With PBE+D3(BJ), we obtain for monoclinic HfSnS<sub>3</sub>Se (Cm, No. 8) a volume of 23 Å^3/atom.

Calculations on a Fe substitutional on Mo (Fe<sub>Mo</sub>) in trigonal WMoS<sub>3</sub>Se (P3m1, No. 156) (1 in 4) with PBE+D3(BJ) yield a substitutional energy of 2.5 eV.

With PW91, we obtain for the (111) surface of Cu3Au-type PtNi<sub>3</sub> (10.6 Å film) (remark: doubtful) a density of states N(E) averaged over approximately E<sub>F</sub> ± 0.2 eV of 1.689 states/eV per atom.

With DFT (PBE), we obtain for the (100) surface of monoclinic VCrPt<sub>4</sub> (C2/m, No. 12) (12.6 Å film) (remark: not the ground state) a mean distance to the closest neighbouring atom of 2.672 angstrom, a slab thickness between the outermost nuclei of 11.14 angstrom and a separation of the closest pair of atoms of 2.634 angstrom.

With DFT (PBE), we obtain for As substituting for Ge in Ca4SiGe (P4/mmm) (1 in 4) (remark: doubtful: it includes the strain energy of another functional's geometry) a substitutional energy of -0.9 eV.

With DFT (PBE), we obtain for the (001) surface of rutile VO2 (P42/mnm) (7.1 Å film) a density of states N(E) averaged over approximately E<sub>F</sub> ± 0.2 eV of 0.453 states/eV per atom, a near-E<sub>F</sub> spin polarization of 95.17 % and a max. atomic spin moment m<sub>s</sub> of 0.741 Bohr magnetons.

With DFT (PBE), we obtain for Hg substituting for Ga in zinc-blende GaAs (F-43m) (1 in 16) an a of 5.791 angstrom, an average distance from the dopant site to its 4 nearest neighbors of 2.621 angstrom and a change in average atomic volume of 1.210 %.

Calculations on Sc2InGaN4 (Pmm2) with DFT (PBEsol) yield an E<sub>form</sub> of -1.0 eV atom⁻¹.

Measurements on undoped AlN (wurtzite, P63mc) find a band gap of 6.2 eV (300 K, direct). Calculations on a C substitutional on N (C<sub>N</sub>) in aluminum nitride (1 in 18) with DFT (PBEsol) yield a calculated largest gap near E<sub>F</sub> of 3.184 eV and a calculated HOMO-LUMO energy gap ΔE<sub>HL</sub> of 0.161 eV.

Calculations on Ge substituting for As (next to 4 B) in Al4B4Sb5As3 (P3m1) (1 in 9) with DFT (PBE) yield an a of 3.888 angstrom, a cell length c of 26.56 angstrom, an average distance from the dopant site to its 4 nearest neighbors of 2.280 angstrom and a change in average atomic volume of -0.396 %.

Calculations on the (11-20) surface of trigonal magnesium silicon nitride (P3m1, No. 156) (9.3 Å film) with DFT (r2SCAN) yield an E<sub>surf</sub> of 1.0 J/m².

With DFT (PBEsol), we obtain for a neutral Mg vacancy (V<sub>Mg</sub>) in trigonal MgZnSSe (P3m1, No. 156) (36-atom cell) (remark: doubtful) a total spin magnetic moment of the cell of 0.498 Bohr magnetons and a max. atomic spin moment m<sub>s</sub> of 0.084 Bohr magnetons.